rev-vdW-DF2 predicts that the reaction Ru(Cp)* + O* → Ru* + cyclo[CH(O)CHCHCHCH]* on Ru(10-15) (remark: this method puts whole depositions too far uphill) has a reaction energy for separately adsorbed reactants and products of 1.76 eV.
rev-vdW-DF2 predicts that the loss of one H atom from adsorbed CH2CHCHC to the Mo(110) surface, leaving CHCHCHC* and H* (remark: not checked against measurements) has a reaction energy for separately adsorbed reactants and products of -0.64 eV.